DFT results

Within optB88-vdW//rev-vdW-DF2, bond scission in Al(C2H5)3* to give Al(C2H5)2* and C2H5* on Al-terminated Al3Ti(110) with a pre-existing Ti adlayer of 17.9 atoms per nm² (supercell area of 1.4 nm²) (remark: the same calculation in rev-vdW-DF2 missed its lab check on clean surfaces' barriers; the program warned about an electronic state; an adsorbed state may be short-lived; it may split as it lands; no saddle, and the path may rise further) is found to have an E_max(proposed path) − E(adsorbed reactant) of 0.03 eV. the reaction Al(N(CH3)2)2(Me-amd)* → Al(N(CH3)2)(Me-amd)* + N(CH3)2* on Al-terminated NiAl(100) (Me-amd: N,N'-dimethylacetamidinate) was studied in optB88-vdW//rev-vdW-DF2 (remark: the same calculation in rev-vdW-DF2 missed its lab check; the barrier may be far too high, as the path may not begin at the reactant's lowest pose; no saddle, as the path falls straight to the products), where its E_max(proposed path) − E(adsorbed reactant) equals 0.75 eV and its E_max(proposed path) − E(gas-phase reactant) equals -3.42 eV. Within RPBE//rev-vdW-DF2, the reaction Zr(CH3O)(MeCp)2* → Zr(MeCp)2* + CH3O* on Si-terminated ZrSi2(021) (axes c < a < b) (remark: the barrier may be far too high, as the top wasn't joined to the reactant; no saddle, as the path falls straight to the products) is found to have an E_max(proposed path) − E(adsorbed reactant) of 1.05 eV. the reaction HI* → H* + I* on Si-terminated NbSi2(10-12) precovered with 9.8 Si per nm² (supercell area of 1.53 nm²) was studied in rev-vdW-DF2 (remark: this method missed its lab check on clean surfaces' barriers; an adsorbed state may be short-lived; no saddle, as the path falls straight to the products; the top lies below the separated reactants or products), where its E_max(proposed path) − E(adsorbed reactant) equals -0.07 eV. Within RPBE//rev-vdW-DF2, the decomposition of SiF2I* into SiF2* and I* over the Mo/Si-terminated (110) facet of MoSi2 in its tetragonal phase (remark: no saddle, and the path may rise further; the top lies below the separated reactants or products) is found to have an E_max(proposed path) − E(adsorbed reactant) of 0.05 eV. Within RPBE//rev-vdW-DF2, the reaction Mo(CO)2(NO)* → Mo(CO)2* + NO* on Mo(110) (remark: the barrier may be far too high, as the path may not begin at the reactant's lowest pose; no saddle, as the path falls straight to the products) is found to have an E_max(proposed path) − E(adsorbed reactant) of 0.73 eV. the reaction Al(CH3CH(CH2)CH3)3* → Al(CH3CH(CH2)CH3)2* + CH3CH(CH2)CH3* on Al-terminated θ-CuAl2(001) was studied in optB88-vdW//rev-vdW-DF2 (remark: the same calculation in rev-vdW-DF2 missed its lab check; no saddle, as the path falls straight to the products), where its E_max(proposed path) − E(adsorbed reactant) equals 0.32 eV and its E_max(proposed path) − E(gas-phase reactant) equals -1.13 eV. the reaction Al(C2H5)2(EtCp)* → Al(C2H5)2* + (EtCp)* on Al-terminated RuAl(100) was studied in optB88-vdW//rev-vdW-DF2 (remark: the same calculation in rev-vdW-DF2 missed its lab check; an adsorbate's ring lies on the surface, and has nearly left its metal; no saddle, and the path may rise further; the top lies below the separated reactants or products), where its E_max(proposed path) − E(adsorbed reactant) equals 0.07 eV. Within RPBE//rev-vdW-DF2, the surface step Ir(cyclo[CCH2CH2CHCHCH2CH2CH])(C5H4Me)* → Ir(C5H4Me)* + cyclo[CCH2CH2CHCHCH2CH2CH]* on Ir(100) (remark: an adsorbate's ring lies on the surface, and has nearly left its metal; a much lower path may exist; no saddle, and the path may rise further) is found to have an E_max(proposed path) − E(adsorbed reactant) of 0.98 eV. Within optB88-vdW//rev-vdW-DF2, *Al(C2H5)3Cl → *Al(C2H5)3 + *Cl on Ni2Al3(10-11) (Al-terminated) (remark: the same calculation in rev-vdW-DF2 missed its lab check; no saddle, and the path may rise further; a reactant or product has no intact minimum) is found to have an E_max(proposed path) − E(adsorbed reactant) of 0.52 eV. the dissociation of adsorbed Co(CO)3(NO) into adsorbed Co(CO)2(NO) and CO on the Co/Si-terminated CoSi(100) surface bearing 12.8 H atoms per nm² (supercell area of 1.17 nm²) was studied in optB88-vdW//rev-vdW-DF2 (remark: the same calculation in rev-vdW-DF2 missed its lab check on clean surfaces' barriers; the layer rearranges into a higher form than its reference, and a lower one may exist; an adsorbed state may be short-lived; it may split as it lands; the barrier may be far too high, as the top wasn't joined to the reactant; no saddle, as the path falls straight to the products), where its E_max(proposed path) − E(adsorbed reactant) equals 0.35 eV. Within optB88-vdW//rev-vdW-DF2, Ta(CH3)Cl2* + NH3* formation from Ta(CH3)(NH3)Cl2* on the (10-11) plane of ε-TaN with a terminating N layer (remark: the same calculation in rev-vdW-DF2 missed its lab check; no saddle was found on the path) is found to have an E_max(proposed path) − E(adsorbed reactant) of 0.54 eV. Within RPBE//rev-vdW-DF2, the reaction Hf(NH2)I* → Hf(NH2)* + I* on Hf/N-terminated HfN(100) (remark: close to its periodic image, so may depend on the cell's size; no saddle was found on the path; the top lies below the separated reactants or products) is found to have an E_max(proposed path) − E(adsorbed reactant) of 0.75 eV. the reaction Al(Me-amd)(CH3)2* → Al(CH3)2* + Me-amd* on Al/Cu-terminated η2-CuAl(001) (axes b < c < a) (Me-amd: N,N'-dimethylacetamidinate) was studied in rev-vdW-DF2 (remark: this method missed its lab check; no saddle was found on the path), where its E_max(proposed path) − E(adsorbed reactant) equals 0.32 eV and its E_max(proposed path) − E(gas-phase reactant) equals -1.59 eV.